r2SCAN+SOC gives the Ag-Ru compound Ag2Ru5 [I4/mmm, #139] a formation energy per atom of 0.25 eV/atom.

BEEF-vdW predicts that CaIn2Se4 (calcium indium selenide) [I422, #97] has a formation energy per atom of -0.89 eV/atom.

r²SCAN gives IrPtNi2Ge2 (iridium platinum nickel germanide) [P4mm, #99] a formation energy per atom of -0.27 eV/atom.

r²SCAN gives CsBrI2 [R-3m, #166] a formation energy per atom of -1.09 eV/atom.

SevenNet-0 (machine-learned potential) gives Ca2Ga4SO7 [R3m, #160] a formation energy per atom of -1.96 eV/atom.

r²SCAN predicts that CaMgLaWO6 [Cm, #8] has a formation energy per atom of -2.80 eV/atom.

LDA gives CdSnN2 (cadmium tin nitride) [R-3m, #166] a formation energy per atom of -0.07 eV/atom.

optPBE-vdW predicts that CuGaSTe [I212121] has a formation energy per atom of -0.43 eV/atom.

r²SCAN predicts that ZnCoB (zinc cobalt boride) [P4/nmm, #129] has a formation energy per atom of -0.01 eV/atom.

HSE06 gives Al2B2P3As [P3m1, #156] a formation energy per atom of -0.23 eV/atom.

HSE06 gives the Mn-Sn compound Mn3Sn [Pm-3m, #221] (remark: not the ground state) a formation energy per atom of 0.02 eV/atom.

r2SCAN+D4 predicts that ordered Rb2Se0.5S2.5 [Cm, #8] (remark: doubtful: it includes the strain energy of another functional's geometry) has a formation energy per atom of -1.01 eV/atom.

PET-OMat-S (machine-learned potential) predicts that the Ag-Au-Al compound AgAu2Al [P6_3/mmc, #194] has a formation energy per atom of -0.21 eV/atom.

optB88-vdW gives ZrTiSn2S2Se6 [Cm] a formation energy per atom of -0.87 eV/atom.

GGA-PBEsol predicts that La3LuNa4O4 (lanthanum lutetium sodium oxide) [I4mm, #107] has a formation energy per atom of -1.89 eV/atom.

HSE06 gives BeMn3O6 (beryllium manganese oxide) [R3, #146] a formation energy per atom of -1.93 eV/atom.

AM05 predicts that K2YBiS4 (potassium yttrium bismuth sulfide) [P2/m, #10] (remark: doubtful: it includes the strain energy of another functional's geometry) has a formation energy per atom of -1.31 eV/atom.

SCAN gives CaCu3B2 [P6/mmm] (remark: doubtful: it includes the strain energy of another functional's geometry) a formation energy per atom of 0.14 eV/atom.

LDA predicts that ordered GaP0.25Sb0.75 [P-4m2, #115] (remark: doubtful: it includes the strain energy of another functional's geometry) has a formation energy per atom of -0.15 eV/atom.

OFR2 predicts that HfZrPtTe6 (hafnium zirconium platinum telluride) [Cm, #8] (remark: doubtful: it includes the strain energy of another functional's geometry) has a formation energy per atom of -0.72 eV/atom.

GGA-PBEsol gives CaIn2PbI6 [R3] a formation energy per atom of -0.98 eV/atom.

rSCAN predicts that Zn2SnO4 (zinc tin oxide) [I-42m, #121] (remark: doubtful: it includes the strain energy of another functional's geometry) has a formation energy per atom of -1.57 eV/atom.

SevenNet-0 (machine-learned potential) gives Zn3CoN (zinc cobalt nitride) [P4/mmm, #123] a formation energy per atom of 0.17 eV/atom.

GGA-PBEsol gives Ti3Zn6Si2Ge [C2/m, #12] a formation energy per atom of -0.36 eV/atom.

GGA-PBEsol gives BaPt2Zn2 [I4/mmm] a formation energy per atom of -0.59 eV/atom.

LDA gives Pt3Cu [Cmmm] (remark: doubtful: it includes the strain energy of another functional's geometry) a formation energy per atom of -0.09 eV/atom.

GGA-PBEsol predicts that InGa3AsN3 [Pm] has a formation energy per atom of -0.21 eV/atom.

optB88-vdW gives the Sc-Rh-Zn compound Sc2Rh2Zn [Immm, #71] (remark: doubtful: it includes the strain energy of another functional's geometry) a formation energy per atom of -0.81 eV/atom.

GGA-PBEsol gives ordered Rh3As0.5P1.5 [Fmm2, #42] a formation energy per atom of -0.67 eV/atom.

HSE06 gives the Zr-Ag-In compound Zr6AgIn [Pm-3, #200] a formation energy per atom of -0.12 eV/atom.

r2SCAN+SOC gives Ir2ZnSi (iridium zinc silicide) [P4/mmm, #123] a formation energy per atom of -0.46 eV/atom.

GGA-PBEsol gives Li3TbBi2 [P-3m1] a formation energy per atom of -0.72 eV/atom.